DFT results

Crystal  Space group  System  Theory  Thermoelectric power for 10²¹ holes/cm³ at 600 K assuming a constant relaxation time [uV/K]  Hole transport effective mass at 600 K and a carrier density of 10²¹ cm⁻³ [mₑ]  p-type Fermi surface complexity factor Nv*K* (10²¹ cm⁻³, 600 K)  Power factor S²σ at optimal hole doping at 600 K for a relaxation time of 10 fs [μW/(cm K²)]  Maximum p-type power factor along the best axis at 600 K (τ = 10 fs) [μW/(cm K²)]  Ratio of the maximum p-type power factor along the best axis to the worst-axis power factor at the same carrier concentration and 600 K
Li₃NbS₄ (lithium niobium sulfide)  P4̄3m  temperature: 600, bands: hse06, doping: 21  Boltzmann transport at a constant relaxation time (r2SCAN's bands fitted to HSE06's, with spin-orbit coupling)  186  2.54  2.2  38.3  38.3  1.0
double perovskite BYNO  -  temperature: 600, bands: hse06, doping: 21  Boltzmann transport at a constant relaxation time (r2SCAN's bands fitted to HSE06's, with spin-orbit coupling)  221  2.21  4.2  62.3  62.3  1.0
Ba₂TiSnO₆ (barium titanium tin oxide)  Fm3̄m  temperature: 600, bands: hse06, doping: 21  Boltzmann transport at a constant relaxation time (r2SCAN's bands fitted to HSE06's, with spin-orbit coupling)  217  2.05  4.4  64.4  64.4  1.0